Calculated properties

formula; space group; case; functional; result
VPt2Se4Te2; C2/m; S dopant on a Te site, site fraction 1/6; vdW-DF2; "density of states N(E) averaged over approximately EF ± 0.4 eV 0.447 states/eV per atom; degree of spin polarisation around EF 41.07 %; net spin magnetisation per cell 3.432 μB; highest spin moment of any atom 1.532 μB"
yttrium aluminum carbide (Y5Al3C4); P4/mbm; Si dopant on a C site (next to 1 Al), site fraction 1/16; r2SCAN+SOC; density of states N(E) averaged over approximately EF ± 0.4 eV 0.285 states/eV per atom